NaAg2TlSe2 in P-3m1, (11-20) surface, 11.1 Å film / SevenNet-0 (machine-learned potential) / surface energy per unit area: 0.22 J m-2
moganite (silicon(IV) oxide) in C2/c, No. 15, Zn at the Si position (site 2 of 2), 1-in-18 replacement / HSE06 / ΔE_sub: 10.19 eV
TiFe2Ga in Fm-3m, (110) surface, 6.1 Å film / r2SCAN / mean nearest-neighbour distance: 2.488 Å / distance between the top and bottom atomic planes of the slab: 4.409 Å / min. internuclear distance: 2.475 Å
In8Sn3 in C2/m, (110) surface, 4.3 Å film / HSE06 (remark: doubtful: it includes the strain energy of another functional's geometry) / surface energy per unit area: 0.44 J m-2
B2Co2Mg in I4/mmm, No. 139, (100) facet, film thickness 6.9 Å / HSE06 (remark: doubtful: it includes the strain energy of another functional's geometry) / surface energy per unit area: 2.57 J m-2
CoTi2Zn in P4/mmm, No. 123, Au at the Zn position, 1-in-8 replacement / r2SCAN+rVV10 (remark: doubtful: the cells may be in different spin or electronic states, so their differences needn't come from the stated change) / ΔE_sub: -2.62 eV
NbMoSe2Te2 in P-6m2, Ta substituting for Nb, 1 in 4 / r2SCAN+rVV10 (remark: doubtful: the cells may differ in a second way, such as a distortion that only some of them made, so their differences needn't come from the stated change) / average distance from the dopant site to its 6 nearest neighbors: 2.597 Å
dicesium plutonyl tetrachloride (Cs2PuO2Cl4) in C2/m, No. 12, (001) facet, film thickness 5.9 Å / HSE06 / electron affinity (EA): 4.72 eV
BiHg5Te6 in P1, No. 1, closely spaced dopants / LDA (remark: doubtful: it includes the strain energy of another functional's geometry) / pair binding energy (negative = bound): -0.436 eV
As4S3Sc8 in C2/m, No. 12, In at the Sc position (next to 3 As and 2 S), doped with 12.5% indium / r2SCAN / mean density of states in a window of roughly ±0.4 eV centred on EF: 0.349 states/eV per atom
AsGa3In2P4 in Imm2, No. 44, (100) facet, film thickness 6.0 Å / HSE06 / valence band maximum below the vacuum level: 5.49 eV
CoRh in P2/m, No. 10 / PET-OMat-S (machine-learned potential) (remark: without LO-TO splitting) / maximum zone-center phonon frequency (no LO-TO splitting): 232 cm-1
Cl4Cs2I2Nb in I4/mmm, No. 139 / r2SCAN / unit-cell parameter a: 7.870 Å / unit-cell parameter c: 10.43 Å
Ge3S2Se3Sn2 in Cm, No. 8, neutral Ge vacancy (next to 2 S and 4 Se), 30-atom cell, μi = μi(pure element) / r2SCAN (remark: doubtful: it includes the strain energy of another functional's geometry) / formation energy: -0.17 eV
Co3Si in I4/mcm / r2SCAN / mean density of states in a window of roughly ±0.2 eV centred on EF: 0.967 states/eV per atom / spin polarisation near the Fermi level: -72.08 % / maximum spin magnetic moment on a single atom: 1.315 μ_B
MgLa2Y in C2/m, Cd substituting for Mg, 1 in 8 / HSE06 / ΔE_sub: -0.48 eV
HfMoO4 in I4_1/amd, No. 141, (110) facet, film thickness 7.0 Å / HSE06 (remark: doubtful: two programs disagree under PBEsol) / calculated bandgap: 2.63 eV
CdHgS2 in I-42d, No. 122, Ga at the Cd position, 1-in-8 replacement / PBEsol / ΔE_sub: 0.19 eV
CuMo in P4/mmm, No. 123, W at the Mo position, 1-in-16 replacement / PET-OMat-S (machine-learned potential) / ΔE_sub: 0.29 eV
scandium monogermanide (ScGe), (001)-oriented film, roughly 10 Å in thickness, outermost Sc sites occupied by Y / PBEsol / electron work function: 2.77 eV
AlB2 in P6/mmm, Zn substituting for Al, 1 in 8 / r2SCAN / ΔE_sub: 0.77 eV
AuIn8Y2 in P4/mmm, No. 123, neutral interstitial Y, 33-atom host supercell / HSE06 / mean density of states in a window of roughly ±0.4 eV centred on EF: 0.362 states/eV per atom
rutile VO2 in P42/mnm, Ga substituting for V, 1 in 8 / r2SCAN / mean density of states in a window of roughly ±0.4 eV centred on EF: 0.371 states/eV per atom / spin polarisation near the Fermi level: 99.19 % / total spin magnetic moment of the cell: 6 μ_B / maximum spin magnetic moment on a single atom: 1.138 μ_B
rock-salt titanium(III) nitride, Re at the Ti position, 1-in-16 replacement / vdW-DF-cx (remark: doubtful: it includes the strain energy of another functional's geometry) / ΔE_sub: 4.94 eV
hexagonal dilithium peroxide, Be at the Li position (site 2 of 2), 1-in-16 replacement / r2SCAN+D4 / total spin magnetic moment of the cell: 1 μ_B / maximum spin magnetic moment on a single atom: 0.406 μ_B
Ga5HfRu in P4/mmm, No. 123, neutral C interstitial defect, 28-atom host supercell / mBEEF / mean density of states in a window of roughly ±0.4 eV centred on EF: 0.346 states/eV per atom
thortveitite-type Ca2As2O7 in C2/m, H substituting for O (site 1 of 3), 1 in 21 / SevenNet-l3i5 (machine-learned potential) (remark: doubtful: the cell's symmetry or starting geometry may have kept it from a lower structure) / ΔE_sub: 2.64 eV
In5Nb2 in P4/mbm, No. 127, (100) facet, film thickness 5.0 Å / r2SCAN / mean nearest-neighbour distance: 2.934 Å / distance between the top and bottom atomic planes of the slab: 5.455 Å / min. internuclear distance: 2.872 Å
Ti4C3Sb in P63/mmc, N substituting for C (site 2 of 2), 16.7% N / PBEsol / mean density of states in a window of roughly ±0.4 eV centred on EF: 0.464 states/eV per atom
HfPtS2Se2 in P-3m1, No. 164, neutral Pt-on-Se antisite defect, 24-atom cell, μi = μi(pure element) / PET-OMat-S (machine-learned potential) (remark: doubtful: it includes the strain energy of another functional's geometry) / formation energy: 1.94 eV
Cd2HgZn2S5 in Cm / Stillinger-Weber (force field) / Voigt–Reuss–Hill shear modulus: 32.50 GPa / polycrystalline Young's modulus (Hill): 84.93 GPa / Poisson's ratio (Voigt–Reuss–Hill average): 0.307 / longitudinal sound velocity vl (polycrystalline): 4.722 km s⁻¹ / vt (polycrystal): 2.494 km s⁻¹ / θD^el: 292.9 K
KN4Rb in C2/m, No. 12 / PBEsol / atomic volume: 19.2 A^3/atom